## Ge2PtS2Te in P3m1
DFT (PBEsol) results
cell volume per atom: 19 Å³ per atom

## ordered ZnS0.25Se0.75 in Cm, under biaxial strain of -0.5% in the (001) plane
PET-OMAD-S (machine-learned potential) results
cell volume per atom: 21 Å³ per atom

## HfIrSn in F-43m
DFT-LDA results
cell volume per atom: 20 Å³ per atom

## InScAl3N5 in R3m
r2SCAN meta-GGA results
cell volume per atom: 12 Å³ per atom